DFT results

| Compound | Symmetry | Theory | Remark | Net moment [μB/atom] |
|---|---|---|---|---|
| HfCrPt4 | Pmmm | PBEsol | not the ground state | 0.31 |
| Ba3CoN2O | P4/mmm, tetragonal | LDA+U | - | 0.42 |